{"formula": "wurtzite AlN with O on 6.25% of the anion sites and compensating vacancies on 2.08% of the cation sites", "case": "(0001) film at +2% biaxial strain, Al47N45O3 cell, uniform polarization reversal through the layered hexagonal structure", "xc": "LDA", "remark": "not checked against measurements", "energy barrier for polarization reversal [meV per formula unit]": 228.4, "energy of the switched state relative to the initial state, with the dopant sites unchanged [meV per formula unit]": 0.0}
{"formula": "β-Ga₂O₃", "case": "vacancy–Ca complex (VO–CaGa), charge +3, spin 1, on the Ga site with 4 O at a mean 1.84 Å and the O site with 3 Ga at a mean 1.91 Å, about C1 symmetry", "xc": "HSE", "sum of Ca atomic spin populations [electrons]": -0.01, "sum of Ga atomic spin populations [electrons]": -0.04, "sum of O atomic spin populations [electrons]": 2.05}
{"formula": "Q³ α-cristobalite SiO₂(101) surface (4.9 SiOH nm⁻²)", "case": "band of the bend of CH bonded to two C and Ir (mixed with the C-C stretch of CH bonded to two C and Ir; scissor of CH2 bonded to two C; the highest in wavenumber of 8 such; one mode per cell) at the reacting site after the step O-H* + Ir(EtCp)(cod) → O-Ir(cod)* + EtCpH (cod = 1,5-cyclooctadiene), slab model with a cell area of 1.6 nm²", "xc": "r2SCAN+rVV10", "remark": "the product may have lower forms", "relative contribution of the named vibration to the band [%]": 34}
{"formula": "amorphous In-Ga-Zn-O (In:Ga:Zn = 4:2:3)", "case": "H atom (neighbours Zn at 1.58 Å (which has 3 O), Ga at 1.79 Å (4 O); nearest O at 2.39 and 2.56 Å) at an O vacancy with one H 3.1 Å away (charge 0; as H on metal; the missing O was bonded to 1 In, 1 Ga and 2 Zn; the metals nearest to the vacant site are Zn at 1.9 Å, In at 2.2 Å, In at 2.4 Å, Ga at 2.7 Å and Ga at 3.4 Å)", "xc": "LAK on r2SCAN geometries", "remark": "a learned potential made the glass; it may ionize in a larger cell; this form is never the stable one in HSE06", "s-orbital spin population in the atom's PAW sphere [electrons]": 0.005}
{"formula": "gaseous thionyl chloride (SOCl2)", "case": "Cl atom (bonded to S; one of 2 alike), isolated molecule", "xc": "all-electron r2SCAN ΔSCF on r2SCAN+rVV10 geometries", "Cl 2p3/2 binding energy minus that of Cl bonded to H in gaseous HCl [eV]": -0.96}
{"formula": "an extra Ni atom in amorphous GeS2", "case": "charge -1, mean over cells' lowest sites", "xc": "r²SCAN", "remark": "a learned potential made the glass; the guest binds to a flaw of the glass in some cells", "atoms-in-molecules (AIM) charge on Ni [e]": 0.54, "total magnetisation [μ_B]": 1}
{"formula": "the reaction Ru(CH2CHCHCH2)(PhEt)* + O* → Ru(CH2CHCCH2)(PhEt)* + OH* on Ru(10-15) precovered with 5.9 O per nm²", "case": "1.69 nm² cell, PhEt: ethylbenzene", "xc": "rev-vdW-DF2", "remark": "the layer rearranges into a higher form than its reference, and a lower one may exist; the search may have missed a lower arrangement of the layer", "C–H distance in the transition state, breaking bond [Å]": 1.48, "H···O distance in the TS geometry (bond making) [Å]": 1.29, "rigid-slab imaginary frequency at the first-order saddle point, given as a positive number [cm⁻¹]": 1644, "net QTAIM charge on the adsorbate in the transition state [e]": -0.86, "ΔE_ZPE‡ for the forward reaction [eV]": -0.15}
{"formula": "amorphous In-Ga-Zn-O (In:Ga:Zn = 4:1:1)", "case": "16 O atoms (those within 4 Å of the defect) at an O vacancy holding two H (charge 0; as two H on metals; the missing O was bonded to 3 In and 1 Zn; nearest metals In at 2.2 Å, Zn at 2.2 Å, In at 2.3 Å, In at 2.5 Å and Ga at 3.2 Å)", "xc": "r²SCAN", "remark": "not checked against measurements; a learned potential made the glass", "mean O 1s binding energy shift in the initial-state approximation, relative to the same atoms without the defect [eV]": -0.01}
{"formula": "SiC", "sg": "P6₃mc", "case": "Nb_Si at the Si core of the Frank partial bounding an intrinsic stacking fault, 4H polytype, b = 1/4[0001], line direction ⟨11-20⟩, fault plane (0001), lowest-energy core found, one defect every 12.3 Å along the line", "xc": "r²SCAN", "d_NN(Nb) at the dislocation core, q = +1 [Å]": 2.06, "Loewdin partial charge of the niobium atom at the dislocation core, for overall defect charge +1 [e]": 1.22, "separation between the most favourable binding site and the centre of the dislocation core in charge state +1 [Å]": 2.0, "percentage excess in Voronoi volume, in the pristine core, at its preferred site in charge state +1 [%]": 13.7}
{"formula": "HfZrO4", "sg": "Pc", "case": "C on O's site next to La on Hf's site, polar orthorhombic phase, Hf and Zr in alternate (001) planes, charge 0, spin 1/2, on the O site with 2 Hf and 2 Zr at a mean 2.19 Å, about C1 symmetry, nucleus: Hf with 6 O at 2.00 to 2.30 Å and 1 C at 2.17 Å, 2.17 Å from the atom with the most spin", "xc": "r2SCAN on HSE06 geometries", "remark": "this charge is never the stable one; the isotropic part lacks core polarization", "Hf-177 isotropic HFCC [MHz]": 0.16, "dipolar ¹⁷⁷Hf hyperfine coupling constant T (A∥ = a_iso + 2T) [MHz]": 1.97}
{"formula": "Ru₂Al₃", "sg": "I4/mmm", "case": "Os-for-Ru substitution (OsRu)", "xc": "optB86b-vdW on r2SCAN geometries", "remark": "not checked against measurements", "Os impurity formation energy, referenced to bulk Os and bulk Ru [eV]": 0.50}
{"formula": "NH₂ on Mo(321) with 1.2 preadsorbed C₆H₆ per nm²", "case": "periodic surface cell of 1.67 square nanometres", "xc": "rev-vdW-DF2", "remark": "this method missed its lab check on clean surfaces", "energy of formation from NH₃(g) and H₂(g) [eV]": -1.69}
{"formula": "Y-doped layered hexagonal AlN (33.3% of cation sites, layers held flat)", "case": "+3% biaxial strain relative to the wurtzite phase's (0001) plane, one Al₃₂Y₁₆N₄₈ SQS cell", "xc": "r2SCAN+rVV10", "average Bader charge of Al [e]": 2.49, "average Bader charge of Y [e]": 1.95, "average Bader charge of N [e]": -2.31}
{"formula": "the reaction SiH3N(CH3)2* → N(CH3)2* + SiH3* on Ru/Si-terminated CsCl-type RuSi(110) precovered with 12.3 O per nm²", "case": "0.97 nm² cell", "xc": "harmonic transition-state theory on rev-vdW-DF2", "remark": "this method missed its lab check on clean surfaces' barriers; the surface itself rearranges; the layer rearranges into a lower form than its reference; an adsorbed state may be short-lived; it may split as it lands; counts from the reactant's rearranged layer; the top may be too high, as its layer is in a higher form than the reactant's; the search may have missed a lower arrangement of the layer; may include a further rebuilding of the surface; may be too fast, as any rise to the separated fragments isn't counted", "log10 of the forward rate constant in s⁻¹ at 200 °C": -11.7, "log10 of the forward rate constant in s⁻¹ at 300 °C": -8.0, "log10 of the forward rate constant in s⁻¹ at 400 °C": -5.4}
{"formula": "aqueous cleavage of the Si-O bond of Si(OSiH3)2(CH3)-OSiH3 (a cluster model of a low-k organosilicate) by water (helped by acetic acid)", "case": "plus 3 explicit H2O, etchant conc. 1 M, proceeding associatively", "xc": "ωB97M-V/SMD//B3LYP-D4", "remark": "this method missed its lab check; in ωB97M-V/SMD it lies below a neighboring minimum, so is no barrier from that side", "relative Gibbs energy of TS1 (Si-O formation, 25 °C, separated reactants taken as zero) [kJ mol⁻¹]": 72.8}
{"formula": "monoclinic HfO₂", "sg": "P2₁/c", "case": "Ti–Sn complex (TiHf–SnHf), charge -1, spin 1/2, about C1 symmetry, nucleus: Sn with 6 O at 2.02 to 2.20 Å, part of the defect, 3.18 Å from the atom with the most spin", "xc": "PBEsol on HSE06 geometries", "remark": "the isotropic part lacks core polarization", "isotropic ¹¹⁹Sn hyperfine coupling constant A_iso [MHz]": -2148, "¹¹⁹Sn dipolar hyperfine coupling T (A∥ = a_iso + 2T) [MHz]": -0.49}
{"formula": "single Ag atom adsorbed at an A-type, square-microfaceted step of Hf(0001)", "xc": "RPBE", "remark": "the program warned about an electronic state; the slab's magnetism may be an artefact", "E(step foot) − E(terrace) [eV]": -0.234}
{"formula": "gas-phase reaction InMeF2 → InMeF + F", "xc": "a collision-limit estimate on r2SCAN-D4//PBE0-D3(BJ)", "remark": "not checked against measurements", "upper limit of log10 k∞ (k∞ in s⁻¹) at 200 °C": -33.2, "upper limit of log10 k∞ (k∞ in s⁻¹) at 300 °C": -24.4, "upper limit of log10 k∞ (k∞ in s⁻¹) at 400 °C": -18.2}
{"formula": "solid C2H9B3Cl2N4 (SMILES CN(C)B1NB(Cl)NB(Cl)N1)", "case": "molecular crystal, space group P-1, 4 formula units per primitive cell", "xc": "rev-vdW-DF2", "remark": "this method missed its lab check on differences between like compounds", "change in zero-point vibrational energy (ZPVE) upon sublimation [kJ mol⁻¹]": -3.0}
{"formula": "aqueous oxidation of the Si-H bond of Si-H on the dimer of a nine-atom cage cut from Si(100) and capped with H (a cluster model of silicon) by H2O2 with NH3", "case": "3 extra explicit H2O, preassociated etchant at 1 mol/L, multistep oxidation", "xc": "PBE0-D3(BJ)/SMD//B3LYP-D4", "remark": "this method missed its lab check; the change with temperature is unreliable", "log10 of the Eyring rate constant per bond (s⁻¹) at 80 °C and 1 M preassociated etchant": -3.1}
{"formula": "the reaction Rh(Me-amd)(CO)2(g) + AlH3(N(CH3)3)(g) → Rh(s) + AlH2(Me-amd)(g) + N(CH3)3(g) + 2 CO(g) + 1/2 H2(g)", "case": "Me-amd: N,N'-dimethylacetamidinate", "xc": "r2SCAN+rVV10//rev-vdW-DF2", "remark": "this method missed its lab check, putting depositions too far uphill", "ZPE-uncorrected reaction energy (electronic energies only) [eV]": 0.55, "free energy of reaction, ΔG_r, at 200 °C and a partial pressure of 1 bar for each gas [eV]": -1.26, "free energy of reaction, ΔG_r, at 300 °C and a partial pressure of 1 bar for each gas [eV]": -1.60, "free energy of reaction, ΔG_r, at 400 °C and a partial pressure of 1 bar for each gas [eV]": -1.94}
{"formula": "GaN(0001), with three Cl for every four top Ga atoms", "case": "one impact of a neutral 15 eV Ar atom, incident along the normal, aimed at a point 0.1 Å from the highest atom, which is Cl, on a line that passes 0.13 Å from Cl 2.1 Å above the top and 0.40 Å from Ga at the top, slab at 0 K", "xc": "r2SCAN+rVV10 on r2SCAN geometries", "remark": "not checked against measurements; one trajectory, not a mean; too near zero to tell its sign", "total-energy difference, final state (relaxed slab, departed species at rest) minus initial state (undisturbed slab, free projectile) [eV]": 0.01}
{"formula": "Au", "sg": "Fm-3m", "case": "interstitial N, most stable site, N next to 4 Au, N taken from N2 gas", "xc": "r²SCAN", "remark": "this method missed its lab check on heats of solution", "energy of solution ΔE_sol (ZPE not included) [eV]": 3.86, "solution energy E_sol including zero-point energy [eV]": 3.88}
{"formula": "the reaction SiH3Cl* → SiH2Cl* + H* on Si-terminated NbSi2(10-12) precovered with 13.7 Si per nm²", "case": "1.53 nm² cell", "xc": "RPBE//rev-vdW-DF2", "remark": "the layer has a lower arrangement that the search missed", "E_TS relative to the gas-phase reactant [eV]": 0.81}